DFT results

Al4BSb5 (space group R3m) | r2SCAN | lowest zone-centre optic mode frequency (negative when imaginary) 39.16 1/cm